## ZnGa2S2TeSe in P1
PBEsol results
photon energy at which the absorption coefficient reaches 10 μm⁻¹: 2.318 eV
reflectance R at λ = 589 nm: 30.97 %
index of refraction n for 589 nm light: 3.496
589 nm extinction coefficient: 0.214
index of refraction n for 193 nm light: 1.822
193 nm extinction coefficient: 2.256

## tetragonal SNF in P-42_1c
rev-vdW-DF2 results
photon energy at which the absorption coefficient reaches 10 μm⁻¹: 4.062 eV
reflectance R at λ = 589 nm: 12.19 %
index of refraction n for 589 nm light: 2.073
589 nm extinction coefficient: 0.000
index of refraction n for 193 nm light: 1.893
193 nm extinction coefficient: 0.579

## trigonal cobalt trichloride in P-31m
rev-vdW-DF2 results
photon energy at which the absorption coefficient reaches 10 μm⁻¹: 1.358 eV
reflectance R at λ = 589 nm: 19.36 %
index of refraction n for 589 nm light: 2.361
589 nm extinction coefficient: 0.644
index of refraction n for 193 nm light: 0.723
193 nm extinction coefficient: 0.110

## YWN3 in Pmc21
RS-DDH results
photon energy at which the absorption coefficient reaches 10 μm⁻¹: 3.174 eV
reflectance R at λ = 589 nm: 28.30 %
index of refraction n for 589 nm light: 3.273
589 nm extinction coefficient: 0.000
index of refraction n for 193 nm light: 2.578
193 nm extinction coefficient: 2.025